compound  symmetry  functional  magnetic moment per atom [μ_B/atom]
AlLi₂Pt  F4̄3m  r2SCAN  0.00
Pt₂Sr₂Yb  P3̄m1  PBE  0.00
Lu2PS  I41/amd  r2SCAN  0.00
NASICON-type AgO₁₂P₃Zr₂  -  r2SCAN+rVV10  0.00